- Ti4MnCo3 (P4/mmm): r2SCAN mean Bader charge on titanium atoms 1.28 e, mean Bader charge on manganese atoms -1.24 e, mean Bader charge on cobalt atoms -1.29 e
- TcGaSr2O6 (Fm-3m, No. 225): r2SCAN mean Bader charge on strontium atoms 1.64 e, mean Bader charge on gallium atoms 2.06 e, mean Bader charge on technetium atoms 2.32 e, mean Bader charge on oxygen atoms -1.27 e